First-principles data

Task: estimate the LDA result for Cd2HgS2Te (space group I-4m2, #119).
Answer: ΔH_f -0.4 eV/atom

Task: estimate the MVS result for CdAl4As4S (space group R3m).
Answer: hole effective mass (harmonic mean over directions) 0.410 m0

Q: What does PET-OMat-S (machine-learned potential) give for BaGaSi (space group P-6m2)?
A: The ΔH_f is -0.4 eV/atom.

Q: What does r2SCAN give for ordered PtSe0.75S0.25 (space group I-42m, #121)?
A: The bulk modulus B is 124 GPa.